Calculated properties

When the point defect Ga_{Pt} (q = 0) in Ga1 In8 Pt3 (space group Pm-3m, cubic) (24 atoms/cell) is calculated with GGA-PBEsol, the average DOS within approximately ±0.4 eV of the Fermi level is 0.314 states/eV per atom.

When As3 In7 Sb4 (space group C2/m, monoclinic) is calculated with r²SCAN+SOC, the average DOS within approximately ±0.4 eV of the Fermi level is 0.473 states/eV per atom.

We ran GGA-PBEsol on Ta2Si3C5 (space group Cm) and found that its average DOS within approximately ±0.4 eV of the Fermi level is 0.363 states/eV per atom.

When the point defect V_{In} (q = 0) (site 3 of 3) in In8 Rh1 Sc2 (space group P4/mmm, tetragonal) (33 atoms/cell) is calculated with GGA-PBEsol, the average DOS within approximately ±0.4 eV of the Fermi level is 0.417 states/eV per atom.

We ran SOGGA11 on the point defect Sb_{Mo} in Al5 Mo1 (space group C2/c, monoclinic) (sublattice concentration 1/6) and found that its average DOS within approximately ±0.4 eV of the Fermi level is 0.369 states/eV per atom.

When Ru substituting for Ir (site 1 of 3) in Ir3PtGe4 (space group Pm) (1 in 12) is calculated with HSE06, the average DOS within approximately ±0.4 eV of the Fermi level is 0.268 states/eV per atom.

We ran rMS-RPBEl on the point defect Pt_{Ga} in D019 Fe3Ga (sublattice concentration 1/6) and found that its average DOS within approximately ±0.4 eV of the Fermi level is 0.801 states/eV per atom, its spin polarization around the Fermi energy is -23.15 %, its cell spin magnetic moment is 41.64 μ_B and its largest local spin magnetic moment μ_spin is 2.362 μ_B.

When the point defect Ge_{Al} in Al2 W1 Zn1 (space group I4/mmm, tetragonal) (sublattice concentration 1/18) is calculated with HSE06, the average DOS within approximately ±0.4 eV of the Fermi level is 0.079 states/eV per atom.